Simulation summary

formula; system; theory; remark; binding energy (positive if bound) relative to interstitial F 5.1 Å into the GaN (Fermi level at the VBM of GaN) [eV]; binding energy (positive if bound) relative to interstitial F 5.1 Å into the GaN (Fermi level at mid-gap of GaN) [eV]; binding energy (positive if bound) relative to interstitial F 5.1 Å into the GaN (Fermi level at the CBM of GaN) [eV]
a Ga dangling bond (backed by three N) with added F near the interface of Al2SiO5 on GaN(0001); 0.8 Å into the GaN from interface 1, the Ga face, (0001), of GaN against Al2SiO5; HSE06; "one site in one model; the site was built around H, so may be tight; a lower structure may be missing; the passivant also bonds to other atoms; not checked against measurements"; 0.38; 3.65; 3.36
an N vacancy with added F near the interface of Al2O3 on GaN(0001); 1.5 Å into the GaN from interface 1, the Ga face, (0001), of GaN against Al2O3; r2SCAN; "one site in one model; the defect moves or rebonds away from this site; includes a wider rearrangement of the stack; not checked against measurements"; 3.47; 3.20; 2.32